Calculated properties

When Ta2SrCa3O9 (space group P-3m1) is calculated with r2SCAN (remark: doubtful), the hole mass (harmonic mean over directions) is 1.790 m_e.
We ran PBEsol on SnLi2I4 (space group P1) (P1 order with 62% unlike pairs) and found that its hole mass (harmonic mean over directions) is 0.836 m_e and its energy relative to the C2/m order is -1.306 meV/atom.
When YAB (YAl3B4O12) (space group R32) (at 8 GPa) is calculated with HLE17 (remark: doubtful), the hole mass (harmonic mean over directions) is 8.944 m_e.
When ZnN6 (space group C2) (+0.8% biaxial strain in the (010) plane) is calculated with r2SCAN, the hole mass (harmonic mean over directions) is 1.731 m_e, the energy relative to the unstrained cell is -0.045 meV/atom and the mean in-plane stress, positive in tension is 0.252 GPa.
We ran AM05 on AlNa2H5 (space group P4/mmm) and found that its hole mass (harmonic mean over directions) is 0.942 m_e.
When InKCs2H4 (space group Cm) is calculated with EV93, the hole mass (harmonic mean over directions) is 0.566 m_e.
We ran AK13 on Pb5STe4 (space group R-3m) and found that its hole mass (harmonic mean over directions) is 0.180 m_e.
When Cd3PbTe4 (space group R3m) is calculated with r2SCAN, the hole mass (harmonic mean over directions) is 0.604 m_e.
When PbHgMg4Se4Te2 (space group Cm) (-3% biaxial strain in the (010) plane) is calculated with PBEsol, the hole mass (harmonic mean over directions) is 1.104 m_e, the energy relative to the unstrained cell is 5.129 meV/atom and the mean in-plane stress, positive in tension is -0.814 GPa.
When Ba2ZnUO6 (space group Fm-3m) is calculated with PBEsol (remark: doubtful), the hole mass (harmonic mean over directions) is 1.310 m_e.
We ran mTASK on MoW2Se6 (space group P-6m2) (at 1.5 GPa) and found that its hole mass (harmonic mean over directions) is 0.816 m_e.
When TaPbNO2 (space group P4mm) is calculated with SCAN, the hole mass (harmonic mean over directions) is 0.380 m_e.